| formula | symmetry | case | lab value | method | remark | result |
|---|---|---|---|---|---|---|
| Li2PdIn(110) | F-43m | 4.5-Å-thick slab | - | GGA-PBEsol | - | surface energy 0.86 J/m² |
| ordered In0.5Ga0.5P0.5As0.5 | P3m1 | neutral indium vacancy (next to 4 As), 32-atom cell, μ_i = μ_i(pure element) | - | GGA-PBEsol | doubtful | formation energy 2.00 eV |
| bcc niobium metal(110) | - | 14.0-Å-thick slab | Nb (Im-3m): mean surface energy 2.1 J/m² (high temperature, printed temperature unit doubtful) | r²SCAN | doubtful: it includes the strain energy of another functional's geometry | surface energy 2.22 J/m² |
| Sn3Sb2As | Immm | - | - | LDA | - | volume 26.0 Å³ per atom |
| PtCoO2 delafossite | - | - | - | GGA-PBEsol | doubtful: the average over energy may be far from the value at the Fermi level itself, and can even change the other way | density of states within about 0.4 eV of the Fermi level 0.263 states/eV per atom |
| La6In2CO | P4/mmm | oxygen-site nitrogen, on 1 of 4 sublattice sites | - | SevenNet-l3i5 (machine-learned potential) | - | substitution energy 2.76 eV |
| In2Ga2TeS3 | R3m | - | - | r²SCAN+rVV10+SOC | doubtful: it includes the strain energy of another functional's geometry | formation energy -0.58 eV per atom |
| TiNbGe2Si2(100) | C2 | 8.6-Å-thick slab | - | GGA-PBE | - | surface energy 1.62 J/m² |
| Ir3PtAg4 | P-6m2 | - | - | GGA-PBE | - | density of states within about 0.4 eV of the Fermi level 0.877 states/eV per atom; spin polarisation near the Fermi level -8.59 %; largest spin moment on one atom 0.323 μB |
| TiPO4 | Cmcm | Ge substituting for P, 25% Ge | - | GGA-PBEsol | - | density of states within about 0.4 eV of the Fermi level 0.208 states/eV per atom |
| rhombohedral perovskite cesium germanium tribromide | - | neutral interstitial bromine, 35-atom cell, μ_i = μ_i(pure element) | - | LDA | doubtful: it includes the strain energy of another functional's geometry | formation energy -0.29 eV |
| lanthanum oxytelluride(101) | I4/mmm | 11.8-Å-thick slab | - | HSE06 | - | ionization energy 3.13 eV |
| pyrite-type SiP2 | Pa-3 | - | - | PBEsol+D3(BJ) | - | density of states within about 0.4 eV of the Fermi level 0.141 states/eV per atom |
| C40 vanadium disilicide(0001) | - | 4.2-Å-thick slab | VSi2 (P6222): work function 3.2 eV (298 K) | LDA | - | work function 4.73 eV |
| ordered GaSe0.5S0.5 | - | neutral gallium vacancy (next to 1 Ga and 3 Se) in a sheet, supercell size: 36 atoms | - | LDA | doubtful: the moment doesn't fit the electron count, so bands are partly filled on this k-mesh | net spin moment of the cell 0.888 μB; largest spin moment on one atom 0.276 μB |
| Ga2PAs | P-4m2 | (100) surface, 13.7 Å film | - | PBEsol+D3 | - | electron affinity 4.19 eV |
| Al2PbGeI2 | - | germanium-site tin in a sheet, on 1 of 4 sublattice sites | - | GGA-PBEsol | - | theoretical gap between filled and empty levels 0.000 eV |
| ordered Sn0.5Si0.5SSe | C2 | neutral silicon-on-tin antisite defect, +3% biaxial strain in the (001) plane ({110} in the parent tetragonal cell), 30-atom supercell | - | GGA-PBEsol | - | mean outward shift of the defect site's first shell of neighbours -0.271 Å; largest shift of a host atom 0.288 Å |
| zinc-blende aluminium phosphide(110) | F-43m | 7.7-Å-thick slab | - | LDA | - | electron affinity 4.63 eV |
| TaMo(100) | Cmmm | 9.6-Å-thick slab | - | GGA-PBE | - | work function 3.89 eV |
| ordered Sc0.6In0.2Al0.2N | R3m | neutral aluminum-on-scandium antisite defect (site 3 of 3), supercell size: 30 atoms | - | LDA | - | theoretical widest gap near the Fermi level 1.062 eV; theoretical gap between filled and empty levels 1.062 eV |
| δ′-dititanium nitride | - | nitrogen-site oxygen, on 1 of 10 sublattice sites | - | r²SCAN | - | density of states within about 0.4 eV of the Fermi level 0.459 states/eV per atom |
| Ag6Al5InO12 | P-31m | - | - | MACE-MPA-0 (machine-learned potential) | - | volume 12.1 Å³ per atom |
| InGaAl2O6 | R3 | neutral Ga-on-Al antisite (site 2 of 2), 40-atom cell | - | GGA-PBEsol | - | mean outward shift of the defect site's first shell of neighbours 0.050 Å; largest shift of a host atom 0.062 Å |